crystal, symmetry, case, method, volume [Å^3/atom]
LuRuIn₅, "P4/mmm, #123", -, DFT (PBEsol), 21.9
Al3PAs2, P63mc, -3% uniaxial strain along [1-100], r2SCAN meta-GGA, 21.7